{"formula": "O diffusing outward at the Rh(111) surface", "case": "weakest-bound of 6 O adatoms per supercell (10.6 atoms/nm²), from its preferred site 2.15 to 4.3 Å below the surface to its preferred subsurface site in the top 2.15 Å, others still adsorbed", "xc": "rev-vdW-DF2 + harmonic transition-state theory", "remark": "not checked against measurements", "log10 k (k in s⁻¹) at 200 °C": -3.2, "log10 k (k in s⁻¹) at 300 °C": -0.4, "log10 k (k in s⁻¹) at 400 °C": 1.6}
{"formula": "amorphous InGaZnO4 with a low mass density of 5.53 g cm⁻³", "case": "Ga atom (with a share of the trapped electrons; neighbours O at 1.81, 1.91 and 1.96 Å; nearest metal In at 2.60 Å; 1.54 Å from the defect) at an O vacancy (charge 0; the missing O was bonded to 1 In and 2 Ga; nearest metals Ga at 1.5 Å, In at 1.7 Å, Ga at 2.5 Å, Zn at 3.3 Å and In at 3.4 Å)", "xc": "HSE06 ΔSCF on r²SCAN geometries", "remark": "not checked against measurements; a learned potential made the glass", "Ga 2p core-level shift (CLS) from the mean Ga binding energy in the pristine film [eV]": -0.94}
{"formula": "alpha-Ga2O3", "sg": "R-3c, No. 167", "case": "As(O), defects of charge -1 at 1×10²⁰ cm⁻³, no scattering by free electrons or holes, mean over crystal directions", "xc": "HSE06 (partly with r²SCAN force constants) + T-matrix and Boltzmann transport", "remark": "the same calculation in r2SCAN missed its lab check on dopants that give free carriers", "lattice thermal conductivity κ_L at room temperature in the mass-only approximation for defect scattering [W/(m·K)]": 14.3}
{"formula": "bare Mo(110)", "case": "etch step CCl4(g) → CCl (on 3 Mo) + 3 Cl (each on 3 Mo) (CCl4 breaking its C-Cl bond), 1.12 nm² cell", "xc": "rev-vdW-DF2//r²SCAN+rVV10", "remark": "not checked against measurements", "reaction energy from the separated reactants to the product [eV]": -8.84}
{"formula": "alpha-quartz SiO2", "case": "Pt(i), charge -1, spin 1/2, about C1 symmetry, nucleus: O with 2 Si at 1.61 Å, 2.81 Å from the atom with the most spin", "xc": "DD-PBE0 on HSE06 geometries", "remark": "this charge is never the stable one", "¹⁷O A_iso [MHz]": -8.54, "A_dip(¹⁷O) (A∥ = A_iso + 2A_dip) [MHz]": -1.23, "¹⁷O nuclear quadrupole coupling e²Qq/h [MHz]": -5.89, "Voronoi atomic spin population ρ [electrons]": 0.013}
{"formula": "diamond cubic Si", "sg": "Fd-3m", "case": "B on Si's site next to Pt on Si's site, charge +1, C3v symmetry, local vibrational mode: the only one, 2-fold degenerate", "xc": "RPBE at r²SCAN's lattice", "ω_harm (64-site cell, 1 k-point) [cm-1]": 609}
{"formula": "Ru(0001)-(2×2) with 0.25 ML of O in hcp sites", "case": "C atom (bonded to 2 F and C, and to O of the surface) of intact adsorbed hexafluorobutadiene, coverage 0.99 × 10¹⁴ cm⁻²", "xc": "r²SCAN on r²SCAN+rVV10 geometries", "remark": "at best metastable, as a reacted form is lower; a bond of the surface opens", "ground-state Bader charge of C [e]": 1.85, "Bader charge of C with the core hole (hole charge included) [e]": 0.73, "screening electrons gained by the adsorbate with the core hole (Bader count, which overstates charge transfer)": 1.18}
{"formula": "γ-InSe", "case": "F(i), growth conditions chosen to minimise the dopant's formation energy, F chemical potential -3.59 eV referenced to the element", "xc": "r²SCAN+rVV10 with HSE06 band edges", "remark": "a lower state may be missing; not checked against measurements", "defect formation energy of the -1 charge state for E_F at the valence band edge [eV]": 0.98, "formation energy for E_F in the middle of the band gap [eV]": 0.41}